| crystal | symmetry | theory | single-crystal elastic constant C44 [GPa] | Hill-averaged Poisson ratio | isotropic aggregate VP [km/s] | polycrystalline shear wave velocity [km/s] | Debye temperature derived from elastic moduli [K] |
|---|---|---|---|---|---|---|---|
| ScZr4NbSi4 | P4/m | PET-OMat-S (machine-learned potential) | 100.1 | 0.235 | 6.595 | 3.881 | 485.7 |
| ordered Mg0.4Zn0.6S0.8Te0.2 | R3m | PET-OMAD-S (machine-learned potential) | 14.78 | 0.340 | 4.822 | 2.375 | 282.5 |